Calculated properties

Compound & Space group & Method & Elastic constant C33 [GPa] & Elastic constant C44 [GPa] & Poisson's ratio (Voigt–Reuss–Hill average) & Isotropic aggregate V_P [km s⁻¹] & Shear sound speed (polycrystalline) [km s⁻¹] & θ_D^el [K] \\
\hline
tetragonal CaIrSn₃ & I4mm & DFT-PBEsol & 112.9 & 7.59 & 0.408 & 3.531 & 1.393 & 161.3 \\
tetragonal Sc₂Ti₂Ge₂N & I4/mmm & DFT-PBEsol & 246.1 & 48.97 & 0.270 & 6.577 & 3.692 & 485.0 \\